Calculated properties

Compound  Symmetry  System  Functional  Remark  ΔEf [eV]
Sb3As  R-3m  neutral As vacancy, under +1.5% of biaxial strain in the (0001) plane, 32-atom cell, As-rich  optB88-vdW  doubtful: it includes the strain energy of another functional's geometry  1.45